Computed values

## hexagonal Zn2Ti3O8 (P63mc, no. 186)
r²SCAN+U with the gap of HSE06 results
lower wavelength bound of a waveguide's anomalous-dispersion regime: 653 nm

## magnesiochromite (MgCr2O4), (331) face
r²SCAN results
surface energy σ: 2.25 J/m^2

## Ti5Si4 (P41212), (110) surface
r²SCAN results
WF: 4.59 eV

## cubic Sc3ZrN4 (Pm-3m, no. 221)
r²SCAN results
K_0: 229 GPa

## monoclinic LaVO4, temperature: 900, bands: hse06, carriers: electrons, doping: 19
strained cells' levels (r²SCAN, without spin-orbit coupling) results
conduction-band deformation potential: 1.0 eV

## orthorhombic Pd5Al6 (112) surface (Immm, no. 71)
r²SCAN results
WF: 4.51 eV

## monoclinic SrPbO2 (21-1) surface (P21/c, no. 14)
r²SCAN results
surface energy σ: 0.36 J/m^2

## Sb3AsTe6 (P21/m)
HSE results
calculated band gap: 0.34 eV